DFT results

compound  space group  functional  result
Cu2SrTe4Th  C2/m, No. 12  HSEsol  formation energy from the elements -1.1 eV atom⁻¹
F3Hg3O2Tl  Cmc21, No. 36  r²SCAN+rVV10  net magnetic moment μ 0.0 μB/atom
I3NeW  P-6, No. 174  r²SCAN+rVV10  average volume per atom 35 A^3/atom
Be4O5Zn  P21, No. 4  HSE06  calculated electronic band gap 6.9 eV
Bi2O2Te  I4/mmm, No. 139  r²SCAN+D4  density 9.54 g/cm^3; energy above the lowest-energy combination of other phases -20 meV/atom
NaAg3S2  C2/m  r²SCAN+rVV10  density 5.55 g/cm^3; energy above the lowest-energy combination of other phases 54 meV/atom; cohesion energy 3.19 eV atom⁻¹
LuS4Sn2Tl  Cmmm, No. 65  r²SCAN+rVV10  net magnetic moment μ 0.0 μB/atom
FeMgO2  Cmc21, No. 36  r²SCAN+U  formation energy from the elements -2.2 eV atom⁻¹
MnMo2O7  R-3  r²SCAN+U  average volume per atom 20 A^3/atom
CuGaPd2  Fm-3m, No. 225  r²SCAN  density 10.49 g/cm^3; cohesion energy 4.21 eV atom⁻¹; N(EF) 0.40 per eV per atom
(S4)(BBr4)2  P-1  r²SCAN+rVV10  formation energy from the elements -0.3 eV atom⁻¹
KVMoO6  P21  r²SCAN+rVV10  net magnetic moment μ 0.0 μB/atom